DFT results

formula  symmetry  method  formation energy [eV atom⁻¹]
H1 Hf1 N1  Pnma, #62  optB86b-vdW  -1.23